{"formula": "Pd2Au3Sn2(100) slab", "sg": "#12", "case": "4.6 Å thick", "xc": "r²SCAN", "mean nearest-neighbor separation [Å]": 2.715, "slab thickness between the outermost nuclei [Å]": 3.261, "min. internuclear distance [Å]": 2.700}
{"formula": "Zr4Rh4In3Ga", "sg": "#44", "xc": "PET-MAD-S 1.6 (machine-learned potential)", "bulk modulus B [GPa]": 122}
{"formula": "Mg3CuAl3Ge2", "sg": "P31m", "case": "Sb substituting for Ge, 1 in 6", "xc": "optB86b-vdW", "remark": "doubtful: it includes the strain energy of another functional's geometry", "substitution energy [eV]": 0.34}
{"formula": "KBS2", "sg": "#167", "case": "Rb dopant on a K site, 1 out of 6", "xc": "HSE", "unit-cell parameter a [Å]": 15.75, "c lattice constant [Å]": 8.731, "average distance from the dopant site to its 9 nearest neighbors [Å]": 3.489, "relative change in volume per atom [%]": 1.771}
{"formula": "Ti2IrRh(001) slab", "sg": "#63", "case": "8.5 Å thick", "xc": "GGA-PBEsol", "electronic density of states near the Fermi level (within about 0.2 eV) [states/eV per atom]": 0.873}
{"formula": "Si3CSn2", "sg": "#8", "xc": "GGA-PBEsol", "remark": "without LO-TO splitting", "highest-frequency Γ mode without LO–TO splitting [cm^-1]": 776}
{"formula": "Ga2SSe2", "sg": "Cm", "xc": "r²SCAN", "unit-cell parameter a [Å]": 6.750, "b-axis lattice constant [Å]": 11.39, "c lattice constant [Å]": 3.834, "crystallographic density Dx [g/cm3]": 4.508, "mean nearest-neighbor separation [Å]": 2.304, "average bond length from Ga to its 4 closest atoms [Å]": 2.391}
{"formula": "La2PdNi3Ga4", "sg": "#115", "case": "neutral antisite Ni on the La sublattice, 30-atom supercell, referenced to the pure elements", "xc": "MACE-MPA-0 (machine-learned potential)", "formation energy [eV]": 3.61}
{"formula": "Heusler LiNi2Ge", "case": "Mn dopant on a Ni site, 1 out of 16", "xc": "GGA-PBEsol", "substitution energy [eV]": 0.91}
{"formula": "Ba2TiTaO6", "sg": "Fm-3m", "case": "neutral Ba vacancy, 40-atom cell, from the pure elements", "xc": "r²SCAN", "formation energy [eV]": 3.48}
{"formula": "Ga2Se3", "sg": "#12", "case": "free-standing 2D crystal, number of layers: 2", "xc": "rVV10", "electron affinity (EA) [eV]": 4.45}
{"formula": "Hf3NbCN2(010) slab", "sg": "#44", "case": "6.8 Å thick", "xc": "r2SCAN+SOC", "theoretical energy gap [eV]": 0.00}